Calculations on a bilayer of ZrSSe (Se-Zr-S from the bottom) on GaSe in AbbA AcB stacking (sites lettered from the bottom, anions in capitals, strained to a common lattice) with HSE06-D3(BJ) on r2SCAN+rVV10 geometries (remark: not checked against measurements; sensitive to the layer spacing, which this method didn't relax) yield a relative stacking energy (AbbA BaC set to zero) of 98.23 meV per unit cell.